Simulation summary

crystal; space group; theory; mean electron mass [electron masses]
monoclinic Ca2Bi2O2S3; C2/m; r2SCAN; 0.45
orthorhombic CuSeO4; Pnma; r2SCAN; 12.00
orthorhombic BiSc2SbO8; Cmmm; r2SCAN; 0.35
rhombohedral SrGeF6; R-3; r2SCAN; 0.65
BaCaPI; R3m; r2SCAN+rVV10; 0.49
orthorhombic MgHfO3; Pnma; r2SCAN; 1.20
Cs2RbSrF5; Immm; r2SCAN; 0.53
monoclinic Li4SnVO6; C2; r2SCAN+U; 6.10